CsH4AlO2F4 (space group C2/c), neutral F vacancy (site 1 of 2), 24-atom cell by r2SCAN+D3(BJ)-ATM → net spin moment of the cell 1 μB, largest spin moment on one atom 0.046 μB